First-principles data

Formula	Symmetry	Case	Theory	ΔE_sub [eV]
ordered CdSe₀.₆₂₅Te₀.₃₇₅	Cm	substitutional Br on the Se site (Br_Se) (site 1 of 5), 1 in every 10 substituted	MACE-MPA-0+D3(BJ) (machine-learned potential)	-0.02
GeSi3	P3m1	P substituting for Si (site 5 of 9), 1 in 27	PBE	0.46